DFT results

Calculations on Mg impurity at the Σ9 (114)[1-10] symmetric tilt grain boundary in face-centered cubic Rh (one solute atom per 1.23 nm²) with DFT (r2SCAN) (remark: not checked against measurements; the host has moments that may be an artifact; the fracture surfaces are metastable) yield a segregation energy to the free surface, referenced to a substitutional solute in bulk Rh, without solute migration to another surface site after cleavage (negative favours segregation) of -0.44 eV.